Computed values

We ran B1WC on KLiSO4 (space group F-43m) and found that its calculated E_gap is 6.59 eV.
When CoPd2Ni (space group P4/mmm) is calculated with HISS (remark: doubtful: it relaxed to a cell whose proportions differ from the given one's by over 8%), the calculated E_gap is 0.00 eV.
When Mg2Cd3S3Te2 (space group R3m) (+1.6% uniaxial strain along [11-20], other dimensions held) is calculated with HSE, the calculated E_gap is 1.01 eV.
When α-ZrSi is calculated with GGA-PBEsol, the calculated E_gap is 0.00 eV. Experiment gives it a band gap of 0 eV (B27, metallic, no gap).